Calculated properties

A neutral Ta vacancy (V_Ta) (6-fold site) in Ta2NbN3 (P-6) (36-atom cell) was studied in LDA, where its density of states within about 0.4 eV of the Fermi level equals 0.202 states/eV per atom.
Within revPBE+D3(BJ), AlInGaAs3 (Cc) (remark: doubtful: it includes the strain energy of another functional's geometry) is found to have an energy of mixing from In2GaAs3 and Al2GaAs3 in the Imm2 structure of 0.848 meV/atom.
Within PBEsol, the (100) surface of RuCuAl4 (I422) (5.9 Å film) is found to have a work function of 4.27 eV.
The (11-20) face of Cd2ZnTe3 (P3m1) (6.8 Å film) was studied in HSE06@PBE, where its calculated band gap equals 2.20 eV.
Within PET-MAD-S 1.6 (machine-learned potential), a Zr substitutional on Hf (Zr_Hf) in HfTi2N3 (P-3m1) (1 in 4) is found to have a substitution energy of 0.08 eV.
Within HSE06@PBE, the (001) face of pyrite-type ZnS2 (12.0 Å film) is found to have an electron affinity of 3.34 eV.
The (110) face of half-Heusler HfNiSi (10.1 Å film) was studied in RPBE (remark: doubtful: it includes the strain energy of another functional's geometry), where its surface energy equals 2.13 J/m2.
A neutral P vacancy (V_P) in GaP (32-atom cell) was studied in revPBE (remark: doubtful), where its net spin moment of the cell equals 0.264 μB and its largest spin moment on one atom equals 0.035 μB.